α-cristobalite SiO2(101) slab bearing 4.9 single silanols (≡Si-OH) per square nanometer of surface, band of the Si-O stretch of OH bonded to Si (mixed with the bend of OH bonded to Si; motion of the slab's own bonds; the lower in wavenumber of 2 such; 2 modes per cell) at the reacting site after the step O-HfBr3* + H2O → O-HfBr2(OH)* + HBr (earlier: HfBr4 binds at O-H and loses Br as HBr), 1.6 nm² cell by PBEsol (remark: such values missed their lab check in r2SCAN+rVV10; the product may have lower forms) → harmonic wavenumber (intensity-weighted mean) 887 cm-1